{"compound": "β-HfB2O5", "method": "DFT-r2SCAN", "volumetric mass density [g/cm^3]": 6.85, "E_hull (compound itself excluded from the hull) [meV per atom]": -24, "atomization energy per atom [eV atom⁻¹]": 7.16}
{"compound": "CsLuCdTe3", "space_group": "No. 63", "system": "(010) slab", "method": "r2SCAN+rVV10", "E_vac − E_VBM [eV]": 2.7}
{"compound": "Fe5Ni7", "space_group": "No. 123", "system": "double counting: fixed, bands: pbesol, kelvin: 600", "method": "PBEsol+DMFT at 600 K with a fixed double counting, paramagnetic", "DMFT gap in the paramagnetic phase [eV]": 0.0, "maximum persistent local magnetic moment along one axis in the paramagnetic state (DMFT) [Bohr magnetons]": 2.47, "largest DMFT instantaneous on-site magnetic moment (z component) [Bohr magnetons]": 2.71}
{"compound": "L12 ZrIr3", "method": "the RPA on a reaction (on r2SCAN's orbitals)", "RPA energy released on H2 uptake [eV per molecule]": 0.00}